Formula	Symmetry	System	Method	Volume [Å³ per atom]
cubic Hg3CdSe4	#215	(001) in-plane biaxial strain of -1.5%	PET-MAD-S 1.6 (machine-learned potential)	29